Simulation summary

| compound | system | theory | remark | defect level (+6/+3) above EV of a-In2O3 [eV] |
|---|---|---|---|---|
| an O vacancy with 2 N in place of 2 O beside it near the interface of amorphous HfO2 on amorphous In2O3 | 2.0 Å into the amorphous HfO2 from interface 1 | TASK | one site in one model; the defect moves or rebonds away from this site; a nearby site is lower; a lower state of another sort isn't counted; includes a wider rearrangement of the stack; an unsure charge correction; the same calculation in HSE06 missed its lab check | 1.03 |